| crystal | system | method | remark | result |
|---|---|---|---|---|
| the aqueous cleavage of the Si-N bond of Si(NHSiH3)(NH2)2-NH2 (a cluster model of silicon nitride) by water (helped by NH3) | 3 further explicit waters, etchant at 1 mol/L, associative path | ωB97M-V/C-PCM//B3LYP-D4 | this method missed its lab check; ωB97M-V's Si-N barriers are far below those from measured etch rates | ΔG‡(25 °C, largest rise from reactants or any earlier minimum) 78.6 kJ/mol; log10(k_Eyring/s⁻¹) per bond at 25 °C with 1 mol/L etchant -1.0 |
| GeH2F-SiH3 + CH3C(O)OOH reaction in water (Ge-Si bond oxidation, cluster model of SiGe) | stepwise oxidation mechanism, 3 additional explicit waters, etchant concentration 1 mol/L | LC-ωPBE-D3(BJ)/SMD//B3LYP-D4 | this method missed its lab check; ωB97M-V's barriers for Ge and SiGe are far above those from measured etch rates | ΔG‡(25 °C, largest rise from reactants or any earlier minimum) 112.2 kJ/mol; log10(k_Eyring/s⁻¹) per bond at 25 °C with 1 mol/L etchant -6.9 |
| the aqueous cleavage of the Si-C bond of Si(OSiH3)2(OH)-CH3 (a cluster model of a low-k organosilicate) by two HF | 3 further explicit waters, etchant at 1 mol/L, its parts already together, an alternative to the lowest path found, associative path | PBE0-D3(BJ)/SMD//B3LYP-D4 | this method missed its lab check | ΔG‡(25 °C, largest rise from reactants or any earlier minimum) 179.5 kJ/mol |
| water attack facilitated by NH3(aq) on the SiN_x model cluster Si(NH2)F2-N(SiH3)2 with rupture of the Si–N bond | plus 3 explicit H2O, etchant conc. 1 M, proceeding associatively | r2SCAN-D4/SMD//B3LYP-D4 | this method missed its lab check; ωB97M-V's Si-N barriers are far below those from measured etch rates | ΔG‡(25 °C, largest rise from reactants or any earlier minimum) 32.5 kJ/mol; log10(k_Eyring/s⁻¹) per bond at 25 °C with 1 mol/L etchant 7.1 |
| wet-etch step cleaving the Si-H bond of Si(GeH3)3-H (SiGe cluster model) with HF2⁻ and NH4⁺ in water | associative mechanism, 3 additional explicit waters, preformed etchant complex at 1 mol/L | PBE0-D3(BJ)/SMD//B3LYP-D4 | this method missed its lab check | ΔG‡(25 °C, largest rise from reactants or any earlier minimum) 87.1 kJ/mol; log10 of the per-bond transition state theory rate in s⁻¹ at 25 °C with 1 M preformed etchant complex -2.5 |
| the aqueous cleavage of the Ti-O bond of Ti(OH)2F-OTi(OH)3 (a cluster model of TiO2) by H3PO4 | 3 further explicit waters, etchant at 1 mol/L, a path on which the metal first binds the new group | ωB97M-V/C-PCM//B3LYP-D4 | this method missed its lab check; the vibrations don't confirm a saddle; the metal has fewer neighbors than in many solids, so may react far more easily than its film; the metal may hold too few waters; ωB97M-V's barriers on metals are below measured ones; forms with a further bridge, which can be much lower, were left out | ΔG‡(25 °C, largest rise from reactants or any earlier minimum) 63.2 kJ/mol; log10(k_Eyring/s⁻¹) per bond at 25 °C with 1 mol/L etchant 1.7 |
| wet-etch step in which aqueous HF2⁻ and NH4⁺ together break the Si-Ge bond of the SiGe model Si(GeH3)2(OH)-GeH3 | associative mechanism, 3 additional explicit waters, preformed etchant complex at 1 mol/L | PBE0-D3(BJ)/SMD//B3LYP-D4 | this method missed its lab check; ωB97M-V's barriers for Ge and SiGe are far above those from measured etch rates | ΔG‡(25 °C, largest rise from reactants or any earlier minimum) 66.9 kJ/mol; log10 of the per-bond transition state theory rate in s⁻¹ at 25 °C with 1 M preformed etchant complex 1.1 |
| Si-Si bond of the silicon cluster model SiH3-SiH3 undergoing oxidation by HO2⁻ in aqueous solution | 1 further explicit water, etchant at 1 mol/L, an alternative to the lowest path found, multistep oxidation | ωB97M-V/SMD//B3LYP-D4 | this method missed its lab check; with so few waters the barrier may be far off | ΔG‡(25 °C, largest rise from reactants or any earlier minimum) 45.1 kJ/mol |
| reaction in water in which H2O2 oxidizes the Si–C bond of Si(OH)F2-CH3 (a molecular model of an organosilicate low-k material) | 3 additional explicit water molecules, 1 M etchant, stepwise oxidation, alternative to the lowest pathway found | PBE0-D3(BJ)/SMD//B3LYP-D4 | this method missed its lab check | ΔG‡(25 °C, largest rise from reactants or any earlier minimum) 132.3 kJ/mol |
| cleavage of the W–O bond by aqueous HF2⁻ in the WO2(OH)-OWO2OH cluster model of WO3 | 1 further explicit water, etchant at 1 mol/L, an alternative to the lowest path found, direct path with no adduct | r2SCAN-D4/SMD//B3LYP-D4 | this method missed its lab check; the metal has fewer neighbors than in many solids, so may react far more easily than its film; the metal may hold too few waters; with so few waters the barrier may be far off; ωB97M-V's barriers on metals are below measured ones; forms with a further bridge, which can be much lower, were left out | ΔG‡(25 °C, largest rise from reactants or any earlier minimum) 13.3 kJ/mol |
| aqueous reaction Si(OH)2F-NHSiH3 + HF + H3PO4 (Si–N cleavage, silicon nitride cluster model) | associative mechanism, 3 additional explicit waters, preformed etchant complex at 1 mol/L | r2SCAN-D4/SMD//B3LYP-D4 | this method missed its lab check; ωB97M-V's Si-N barriers are far below those from measured etch rates | ΔG‡(25 °C, largest rise from reactants or any earlier minimum) 40.5 kJ/mol; log10 of the per-bond transition state theory rate in s⁻¹ at 25 °C with 1 M preformed etchant complex 5.7 |
| aqueous cleavage of the Si-H bond of Si-H on the dimer of a nine-atom cage cut from Si(100) and capped with H (a cluster model of silicon) by NH2O⁻ | 1 M etchant plus 3 more explicit water molecules, associative channel, second alternative to the lowest channel identified | ωB97M-V/SMD//B3LYP-D4 | this method missed its lab check; rough, as a constrained structure stands in for a saddle | ΔG‡(25 °C, largest rise from reactants or any earlier minimum) 77.9 kJ/mol |
| W–O bond-breaking step in the wet etching of WO3 (modeled by the WO2(OH)-OWO2OH cluster) by aqueous HO2⁻ with retention of the etchant's O–O bond | 1 M etchant, 3 extra explicit solvent waters, competing path to the lowest found, bond from metal to incoming group forms first | r2SCAN-D4/SMD//B3LYP-D4 | this method missed its lab check; the metal has fewer neighbors than in many solids, so may react far more easily than its film; the metal may hold too few waters; ωB97M-V's barriers on metals are below measured ones; forms with a further bridge, which can be much lower, were left out | ΔG‡(25 °C, largest rise from reactants or any earlier minimum) 42.6 kJ/mol |
| NH3-mediated oxidation of the Si-H linkage of cluster Si(GeH3)3-H (SiGe model) by H2O2 in H2O | 3 additional explicit water molecules, 1 M preassociated etchant, stepwise oxidation | LC-ωPBE-D3(BJ)/SMD//B3LYP-D4 | this method missed its lab check | ΔG‡(25 °C, largest rise from reactants or any earlier minimum) 145.4 kJ/mol; log10 of the per-bond transition state theory rate in s⁻¹ at 25 °C with 1 M preformed etchant complex -12.7 |
| the aqueous cleavage of the Zr-N bond of Zr(OH)3-NH2 (a cluster model of the oxidised surface of a nitride of Zr) by acid hydrolysis with H3O⁺ | 3 further explicit waters, etchant at 1 mol/L, hydrolysis | PBE0-D3(BJ)/SMD//B3LYP-D4 | this method missed its lab check; the metal has fewer neighbors than in many solids, so may react far more easily than its film; the metal may hold too few waters; ωB97M-V's barriers on metals are below measured ones | ΔG‡(25 °C, largest rise from reactants or any earlier minimum) 55.6 kJ/mol; log10(k_Eyring/s⁻¹) per bond at 25 °C with 1 mol/L etchant 3.1 |
| Hf–O bond-breaking step in the wet etching of HfO2 (modeled by the Hf(OH)3-OHf(OH)3 cluster) by aqueous HO2⁻ with retention of the etchant's O–O bond | explicit solvation by 3 further H2O, 1 mol dm⁻³ etchant, mechanism in which the metal first coordinates the new ligand | r2SCAN-D4/SMD//B3LYP-D4 | this method missed its lab check; the metal has fewer neighbors than in many solids, so may react far more easily than its film; the metal may hold too few waters; ωB97M-V's barriers on metals are below measured ones; forms with a further bridge, which can be much lower, were left out | ΔG‡(25 °C, largest rise from reactants or any earlier minimum) 40.8 kJ/mol; log10(k_Eyring/s⁻¹) per bond at 25 °C with 1 mol/L etchant 5.6 |